Computed values

TASK predicts that oxygen interstitial near the heterointerface of an amorphous HfO2 film on amorphous In3GaZn2O8 (0.3 Å into the amorphous In3GaZn2O8 from interface 2, bonded to 1 Hf + 1 In + 1 O at charge 0, bonded to 2 Hf + 1 In at charge -2) (remark: one site in one model; the glass itself may hold the carrier; its depth differs with its charge; the same calculation in HSE06 missed its lab check) has an ε(0/-2) − E_VBM, a-In3GaZn2O8 of 1.25 eV.
HSE06 hybrid DFT predicts that missing O atom with N added, near the boundary of amorphous Al2O3 on amorphous In3GaZn2O8 (0.4 Å into the amorphous Al2O3 from interface 2) (remark: one site in one model; includes a wider rearrangement of the stack; an unsure charge correction; this method missed its lab check) has an ε(+5/+4) − E_VBM, a-In3GaZn2O8 of 1.19 eV.